Calculated properties

trigonal AlSc₂B₃N₆ (P31m) / HSE (remark: doubtful: it includes the strain energy of another functional's geometry) / AlBN₂–ScBN₂ mixing energy (P3m1 endmembers as reference): 15.50 meV/atom